First-principles data

At the r2SCAN0 level, La2Ti2O7 in Fd-3m (on the lattice of La2Hf2O7) shows a computed min. direct gap of 5.090 eV. As measured, unstrained La2Ti2O7 (monoclinic perovskite, P21) has a band gap of 3.8 eV.
According to PET-OMat-S (machine-learned potential), MnFe2 in Fmmm has a G$_{Hill}$ of 78.76 GPa, a VRH Young's modulus of 204.4 GPa, a Hill-averaged Poisson ratio of 0.298, a polycrystalline longitudinal sound velocity of 5.770 km/s, a speed of sound (shear waves, polycrystal) of 3.097 km/s and a Debye temperature Θ$_{D}$ from the average sound velocity of 459.8 K.
At the DFT-PBE level, Zr$_{2}$CaSrO$_{6}$ in Cmmm shows a K$_{0}$ of 146 GPa.
At the DFT-PBEsol level, chalcopyrite magnesium silicon diphosphide shows a K$_{0}$ of 76 GPa.
According to SevenNet-l3i5 (machine-learned potential), Zr$_{2}$SrBa$_{3}$O$_{8}$ in Amm2 (-1.5% uniaxial strain along [001]) has an atomic volume of 17.1 Å³ per atom.
At the DFT-PBEsol level, niobia (Nb$_{2}$O$_{5}$) in I4/mmm shows a computed band gap E$_{g}$ of 1.00 eV. In experiments on Nb2O5 (U3O8 type), the band gap is 3.3 eV.
According to DFT-PBEsol, Ge$_{3}$Sn in P-3m1 (-1.6% biaxial strain in the (0001) plane) has a computed band gap E$_{g}$ of 0.00 eV.
According to PBE0@PBE, MgSiO3 in C2/m (-3% biaxial strain in the (100) plane) has a computed band gap E$_{g}$ of 7.90 eV. When unstrained MgSiO3 (enstatite, Pbca) is measured, the band gap is 8.8 eV (300 K, normal-incidence specular reflectance).
According to optB88-vdW, L12 Pd$_{3}$Ti (remark: doubtful) has an electronic density of states near the Fermi level (within about 0.2 eV) of 0.400 states/eV per atom.
At the HSE06@PBE level, WCaBa$_{2}$S$_{6}$ in I4/m (-3% biaxial strain in the (001) plane) (remark: doubtful: the step to a band edge, which was taken from another method's bands, may not hold here) shows a computed band gap E$_{g}$ of 1.03 eV.
At the PBE+U level, PtEuSb in Pnma shows a heat of formation of -0.96 eV per atom.
According to GFN1-xTB (tight binding), Ni$_{6}$GeSi$_{5}$ in Pmm2 (remark: doubtful: it relaxed to a cell whose proportions differ from the given one's by over 8%) has an atomic volume of 13.3 Å³ per atom.